Simulation summary

Crystal & System & Method & Remark & Isotropic hf interaction constant a of ⁶⁹Ga [MHz] & Ga-69 dipolar hyperfine constant A_dip (A∥ = A_iso + 2A_dip) [MHz] \\
\hline
GaN & Be-for-Ga substitution (Be_Ga), charge 0, spin 1/2, about C3v symmetry, nucleus: Ga with 4 N at 1.95 to 1.97 Å, 5.13 Å from the atom with the most spin, mean of 3 alike & DD-PBE0 on HSE06 geometries & the isotropic part lacks core polarization & -3.61 & 1.54 \\
GaP & Pd-for-Ga substitution (Pd_Ga), charge 0, spin 3/2, about Td symmetry, nucleus: Ga with 4 P at 2.36 Å, 5.45 Å from the atom with the most spin, mean of 6 alike & r2SCAN on HSE06 geometries & the ground state is unsure; the isotropic part lacks core polarization; in a test radical the isotropic part was over 25% off the all-electron value & 0.30 & 0.09 \\
monoclinic Ga2O3 & Fe-for-Ga substitution complexed with a F-for-O substitution (Fe_Ga–F_O), charge 0, spin 2, on the O site with 3 Ga at a mean 1.91 Å and the Ga site with 6 O at a mean 2.00 Å, about C1 symmetry, nucleus: Ga with 4 O at 1.82 to 1.87 Å, 3.3 Å from the atom with the most spin & PBEsol on HSE06 geometries & the isotropic part lacks core polarization & 9.69 & 0.72 \\